Computed values

* CdGe2SiTe5 (#156), ε_biax = -2.4% in the (0001) plane, all other strains zero: DFT-LDA (remark: doubtful) E_strain 12.03 meV/atom
* NaY2CuS4 (Cmcm), +0.75% uniaxial strain along [001]: MACE-MPA-0+D3(BJ) (machine-learned potential) E_strain 0.325 meV/atom, σ_uniaxial (tensile > 0) 0.666 GPa
* Hg2STe (#115), ε_biax = +1% in the (001) plane, all other strains zero: MACE-MPA-0 (machine-learned potential) E_strain 1.668 meV/atom, average in-plane stress (σ_xx + σ_yy)/2 (tensile > 0) 0.823 GPa
* stannite-type SnZnCu2Se4, biaxial ε_∥ = -0.8%, (001) plane: GGA-PBEsol E_strain 0.710 meV/atom, average in-plane stress (σ_xx + σ_yy)/2 (tensile > 0) -0.582 GPa
* Al4B4N4As3P (#187), ε_biax = +4.5% in the (0001) plane, all other strains zero: PBE+D3(BJ) E_strain 92.61 meV/atom, average in-plane stress (σ_xx + σ_yy)/2 (tensile > 0) 20.07 GPa
* Sb2SeTe2, two-dimensional crystal, in-plane ε_xx = ε_yy = +0.8%: DFT-LDA E_strain 0.994 meV/atom, mean in-plane 2D stress (positive = tensile) 0.677 N/m
* Li2TaNbO6 (R-3), +2% biaxial strain in the (0001) plane: PET-MAD-S 1.6 (machine-learned potential) E_strain 6.010 meV/atom, average in-plane stress (σ_xx + σ_yy)/2 (tensile > 0) 4.511 GPa
* Ge2SSe3 (C2), +1.2% biaxial strain in the (001) plane: r²SCAN E_strain 0.886 meV/atom, average in-plane stress (σ_xx + σ_yy)/2 (tensile > 0) 0.471 GPa
* HfTi2Sr3O9 (#123), biaxial ε_∥ = +1.5%, (001) plane: PET-OMat-S (machine-learned potential) E_strain 6.243 meV/atom, average in-plane stress (σ_xx + σ_yy)/2 (tensile > 0) 4.963 GPa
* Cu2ClBr (#156), biaxial ε_∥ = +0.8%, (0001) plane: PET-MAD-S 1.6 (machine-learned potential) E_strain 0.638 meV/atom, average in-plane stress (σ_xx + σ_yy)/2 (tensile > 0) 0.608 GPa
* GeHfO4 (#65), uniaxially strained by -0.8% along [001]: GGA-PBE E_strain 0.815 meV/atom, σ_uniaxial (tensile > 0) -2.781 GPa
* cubic CdCsCl3 (#221), ε_biax = +3% in the (001) plane, all other strains zero: GGA-PBE E_strain 10.62 meV/atom, average in-plane stress (σ_xx + σ_yy)/2 (tensile > 0) 1.722 GPa